Computed values

We ran DFT (r2SCAN) on a (411)-oriented surface of CoPt8 (space group I4/mmm) and found that its work function is 5.4 eV. When BeO3Zn2 (space group Imm2) is calculated with hybrid DFT (HSE06), the computed band gap is 3.6 eV. We ran DFT (r2SCAN) on Co5Ge (space group Cmmm) and found that its density is 8.97 g/cm³, its energy above competing phases is 69 meV/atom, its cohesive energy is 4.55 eV/atom and its states at Fermi level is 0.60 per eV per atom. We ran hybrid DFT (HSE06) on S4SiSr2 (space group P21/m) and found that its electronic permittivity is 4.25, its lowest optical vibration at Γ is -42 cm⁻¹ and its highest vibration at Γ, with the longitudinal shift is 583 cm⁻¹. When CuFeO12V4 (space group C2) is calculated with r2SCAN+U (remark: the magnetic order is undecided), the largest atomic moment is 3.97 μB, the magnetisation is 0.00 T and the lead of parallel spins over the best other order is 0.0 meV per magnetic atom. When GaSb3Zr5 (space group P63/mcm) is calculated with DFT (r2SCAN), the net moment is 0.0 μB per atom. We ran DFT (r2SCAN) on MnTa8 (space group I4/mmm) and found that its energy of formation is 0.0 eV per atom. We ran DFT (r2SCAN) on ordered In0.5Al0.5Sb (space group P-4m2) and found that its net moment is 0.0 μB per atom. When NZn2Zr4 (space group Fd-3m) is calculated with r2SCAN, for the best-conducting or the mean polarisation (remark: above a zero of ε1 at 0.65 eV that is too damped to count), the energy of the lowest plasmon for the best-conducting or the mean polarisation is 15.54 eV. When Rh5TaTi6 (space group P4/mmm) is calculated with r2SCAN, with independent particles, the film's extinction coefficient k at 248 nm is 3.27 and the film's refractive index n at 248 nm is 1.79. When Ba6Fe4O15Y2 (space group P2/c) is calculated with r2SCAN+U, the shear modulus is 45 GPa and the Young's modulus is 117 GPa. We ran DFT (r2SCAN) on a (10-1)-oriented surface of O6PbTi2 (space group C2/m) and found that its surface energy is 0.8 J/m². We ran Boltzmann equation in the hybrid HSE06 on MnSSe4Zn4 (space group Imm2) (remark: without scattering by spins) and found that its ratio of the best direction's lattice thermal conductivity to the worst's at 300 K by the Boltzmann equation in HSE06 is 1.31, its lattice thermal conductivity in its worst direction at 300 K by the Boltzmann equation in HSE06 is 10.50 W/(m K) and its mean lattice thermal conductivity in HSE06 at 300 K is 12.26 W/(m K). We ran DFT (r2SCAN) on C15 Al2Sc and found that its density is 3.05 g/cm³, its energy above competing phases is -51 meV/atom, its cohesive energy is 4.27 eV/atom and its states at Fermi level is 0.57 per eV per atom. Experiment gives Al2Sc (Fd-3m) a density of 3.017 g/cm³ (X-ray density). We ran DFT (r2SCAN) on a (061)-oriented surface of Al2B2Mn3 (space group Cmmm) and found that its work function is 4.6 eV. When Hf5O2N5 (space group C2/m) is calculated with linear response in r2SCAN, the electron-phonon coupling λ is 0.38. We ran r2SCAN+rVV10 on AlH5Mg (space group C2221) and found that its net moment is 0.0 μB per atom. When Hf3O8Sn (space group P1) is calculated with DFT (r2SCAN), the shear modulus is 91 GPa and the Young's modulus is 239 GPa. When GeNi3S4 (space group C2) is calculated with DFT (r2SCAN), the volume is 17 Å³ per atom. We ran hybrid DFT (HSE06) on GeK2Te4 (space group P21/c) and found that its net moment is 0.0 μB per atom. When Al3BaCu2 (space group P6/mmm) is calculated with DFT (r2SCAN), the energy of formation is -0.2 eV per atom. When G-phase Fe16Si7Ta6 is calculated with DFT (r2SCAN), the largest atomic moment is 2.29 μB, the magnetisation is 0.00 T, the size of the spin polarisation at Fermi level is 0.00 % and the lead of parallel spins over the best other order is -36 meV per magnetic atom. When AgCoO4P (space group P-1) is calculated with r2SCAN+U with the gap of HSE06, with independent particles, the film's extinction coefficient k at 193 nm is 0.34 and the film's refractive index n at 193 nm is 2.19. When O8SnZr3 (space group P2) is calculated with G0W0 from r2SCAN (with r2SCAN's spin-orbit coupling added), the computed least direct gap by G0W0 with spin-orbit coupling is 5.81 eV and the computed excess of the least direct gap over the band gap by G0W0 with spin-orbit coupling is 0.13 eV.